Computed values

Formula; Symmetry; Theory; Calculated electronic band gap [eV]
rhombohedral UHfN₂; No. 166; r2SCAN; 0.0
TlCaSeCl; R3m; r2SCAN+rVV10; 2.7